{"formula": "monoclinic SrPb2SnTe3S", "sg": "Pm", "xc": "LAK", "conduction-band effective mass [m_e]": 0.31}
{"formula": "orthorhombic SnO", "sg": "Pca21", "case": "-1.5% strain applied along the [100] axis", "xc": "SCAN+rVV10", "conduction-band effective mass [m_e]": 0.46}